Ta3Hg [Pm-3n]; PET-MAD-S 1.6 (machine-learned potential); polycrystalline longitudinal elastic wave velocity v_l: 3.665 km/s; transverse sound velocity v_t of the polycrystalline aggregate: 1.495 km/s; θ_D from elastic constants: 191.3 K
Rh7Ag [Fm-3m]; PET-OMat-S (machine-learned potential); polycrystalline longitudinal elastic wave velocity v_l: 5.508 km/s; transverse sound velocity v_t of the polycrystalline aggregate: 3.076 km/s; θ_D from elastic constants: 418.9 K
SrMoS3 [Pm-3m, #221]; PET-MAD-S 1.6 (machine-learned potential); polycrystalline longitudinal elastic wave velocity v_l: 5.287 km/s; transverse sound velocity v_t of the polycrystalline aggregate: 2.446 km/s; θ_D from elastic constants: 295.9 K
Mo6RhPd [Pm-3, #200]; MACE-MPA-0 (machine-learned potential); polycrystalline longitudinal elastic wave velocity v_l: 5.886 km/s; transverse sound velocity v_t of the polycrystalline aggregate: 2.705 km/s; θ_D from elastic constants: 363.6 K
MgIrRuMnC [Pmmm, #47]; HSE06 (remark: not the ground state); polycrystalline longitudinal elastic wave velocity v_l: 5.687 km/s; transverse sound velocity v_t of the polycrystalline aggregate: 3.071 km/s; θ_D from elastic constants: 431.4 K
Na6PO5Br [F-43m, #216]; MACE-MPA-0 (machine-learned potential); polycrystalline longitudinal elastic wave velocity v_l: 5.213 km/s; transverse sound velocity v_t of the polycrystalline aggregate: 2.703 km/s; θ_D from elastic constants: 353.2 K
CaBi2O4 [Fd-3m, #227]; MACE-MPA-0+D3(BJ) (machine-learned potential); polycrystalline longitudinal elastic wave velocity v_l: 4.529 km/s; transverse sound velocity v_t of the polycrystalline aggregate: 2.022 km/s; θ_D from elastic constants: 261.1 K
rock-salt NbC; MEAM (force field); polycrystalline longitudinal elastic wave velocity v_l: 8.753 km/s; transverse sound velocity v_t of the polycrystalline aggregate: 4.757 km/s; θ_D from elastic constants: 693.0 K [experiment: Debye temperature 637 K (NaCl type, 298 K, diffraction, X-ray Debye-Waller factors)]
NaZnPbSb [F-43m, #216]; vdW-DF3-opt2; polycrystalline longitudinal elastic wave velocity v_l: 2.552 km/s; transverse sound velocity v_t of the polycrystalline aggregate: 0.936 km/s; θ_D from elastic constants: 105.8 K
Ni; CHGNet 0.3.0 (machine-learned potential); polycrystalline longitudinal elastic wave velocity v_l: 5.826 km/s; transverse sound velocity v_t of the polycrystalline aggregate: 2.753 km/s; θ_D from elastic constants: 417.9 K [experiment: longitudinal speed of sound 5.48 km/s, transverse speed of sound 3105 m/s (fcc, polycrystal), Debye temperature 450 K (fcc)]
MnFe4Pt3Ni4 [Pmmm, #47]; GGA-PBEsol; polycrystalline longitudinal elastic wave velocity v_l: 5.172 km/s; transverse sound velocity v_t of the polycrystalline aggregate: 2.799 km/s; θ_D from elastic constants: 404.3 K
Sc3GaO [Pm-3m, #221]; MACE-MPA-0 (machine-learned potential); polycrystalline longitudinal elastic wave velocity v_l: 6.606 km/s; transverse sound velocity v_t of the polycrystalline aggregate: 3.830 km/s; θ_D from elastic constants: 494.6 K
Sr2ZrTaO6 [Fm-3m]; SevenNet-l3i5 (machine-learned potential); polycrystalline longitudinal elastic wave velocity v_l: 6.071 km/s; transverse sound velocity v_t of the polycrystalline aggregate: 3.032 km/s; θ_D from elastic constants: 419.0 K
MnFeCoPt [I-4m2, #119]; GGA-PBEsol (remark: not the ground state); polycrystalline longitudinal elastic wave velocity v_l: 5.702 km/s; transverse sound velocity v_t of the polycrystalline aggregate: 3.221 km/s; θ_D from elastic constants: 470.4 K
Co8TiMn3Ga4 [Pm-3m, #221]; SevenNet-0 (machine-learned potential); polycrystalline longitudinal elastic wave velocity v_l: 5.222 km/s; transverse sound velocity v_t of the polycrystalline aggregate: 2.433 km/s; θ_D from elastic constants: 357.7 K
KTaN2 [Fd-3m, #227]; PET-MAD-S 1.6+D3(BJ) (machine-learned potential); polycrystalline longitudinal elastic wave velocity v_l: 5.384 km/s; transverse sound velocity v_t of the polycrystalline aggregate: 2.346 km/s; θ_D from elastic constants: 283.6 K
MgTiFe4 [F-43m, #216]; EAM (force field); polycrystalline longitudinal elastic wave velocity v_l: 6.652 km/s; transverse sound velocity v_t of the polycrystalline aggregate: 3.585 km/s; θ_D from elastic constants: 493.6 K
Ba3ScO [Pm-3m, #221]; MACE-MPA-0 (machine-learned potential); polycrystalline longitudinal elastic wave velocity v_l: 3.030 km/s; transverse sound velocity v_t of the polycrystalline aggregate: 1.714 km/s; θ_D from elastic constants: 172.9 K
Sr2HfIrO6 [C2/m]; r²SCAN; polycrystalline longitudinal elastic wave velocity v_l: 5.540 km/s; transverse sound velocity v_t of the polycrystalline aggregate: 2.510 km/s; θ_D from elastic constants: 358.8 K
Hf4BP3 [Pm-3m, #221]; SevenNet-0 (machine-learned potential); polycrystalline longitudinal elastic wave velocity v_l: 4.464 km/s; transverse sound velocity v_t of the polycrystalline aggregate: 2.214 km/s; θ_D from elastic constants: 287.9 K
MgCu2-type PuAl2; r²SCAN (remark: not the ground state; doubtful); polycrystalline longitudinal elastic wave velocity v_l: 4.311 km/s; transverse sound velocity v_t of the polycrystalline aggregate: 2.615 km/s; θ_D from elastic constants: 316.9 K
La2S2HF [Ama2]; GGA-PBEsol; polycrystalline longitudinal elastic wave velocity v_l: 5.354 km/s; transverse sound velocity v_t of the polycrystalline aggregate: 3.033 km/s; θ_D from elastic constants: 381.8 K
VRuFeIn [F-43m, #216]; PET-OMat-S (machine-learned potential); polycrystalline longitudinal elastic wave velocity v_l: 5.478 km/s; transverse sound velocity v_t of the polycrystalline aggregate: 2.654 km/s; θ_D from elastic constants: 365.3 K
LiCu3 [Pm-3m, #221]; GGA-PBEsol; polycrystalline longitudinal elastic wave velocity v_l: 4.871 km/s; transverse sound velocity v_t of the polycrystalline aggregate: 2.486 km/s; θ_D from elastic constants: 368.7 K